Formula	Space group	Case	Method	Remark	Result	experiment
HgSe	Pnma	-	HSE06+D3(BJ)	-	electron effective mass 0.27 electron masses	HgSe (F-43m): electron mass = 0.03 m_e (density-of-states)
Li3NbO4	Pmn2_1	neutral Li-on-Nb antisite defect (LiNb), relative to the pure elements, supercell of 32 atoms	HSE06	-	formation energy 12.9 eV	-
AsAuK2S4	P2_1/m	neutral K-site vacancy (VK) (6-fold site), supercell of 32 atoms	HSE06	-	calculated widest gap near the Fermi level 1.852 eV; calculated gap between filled and empty levels 0.000 eV	-
CuGe2Hf(101) surface	P4/nmm	3.5 Å slab	rev-vdW-DF2	-	density of states within about 0.2 eV of the Fermi level 0.565 states/eV per atom	-
Co2Ni8Pt	C2/m	-	PBEsol	without LO-TO splitting	highest zone-center phonon 278 cm⁻¹	-
Al2As8Ga5In	R3m	Al-site Si (SiAl) (site 1 of 2), 1 out of 6	PBEsol	doubtful: it relaxed to a cell whose proportions differ from the given one's by over 8%	substitution energy 1.5 eV	-
CdMg2O6Sn3	Cm	neutral Cd-site vacancy (VCd), relative to the pure elements, supercell of 48 atoms	MS0	doubtful: it includes the strain energy of another functional's geometry	formation energy 4.1 eV	-
antifluorite ORb2	-	-	TM	-	calculated band gap 1.2 eV	-
AsBiTe3	P2_1/m	-	r2SCAN	-	electron effective mass 0.18 electron masses	-
BeTe3Zn2(11-20) surface	P3m1	4.2 Å slab	PBEsol	-	ionization energy 5.5 eV	-
alpha-O4SrU	-	O-site Cl (ClO) (10-fold site), 1 out of 16	PBEsol	-	net spin moment of the cell 1 μB; largest spin moment on one atom 0.246 μB	-
HfMoN2	P-6m2	neutral N-on-Hf antisite, 32-atom cell	PBEsol	-	density of states within about 0.4 eV of the Fermi level 0.464 states/eV per atom	-
VMoMnFeAl	R3m	-	SevenNet-0 (machine-learned potential)	-	volume 13 Å³ per atom	-
COZr6	R32	neutral C interstitial (C_i), supercell of 32 atoms	r2SCAN	-	largest shift of a host atom 0.071 Å	-
RhCoAl2	Fm-3m	(110) surface, 4.1 Å film	HSE06	-	work function 4.6 eV	-
BaSr2Fe2SnO9	P-3m1	-	HSE06	-	magnetic moment 0.5 μB per atom	-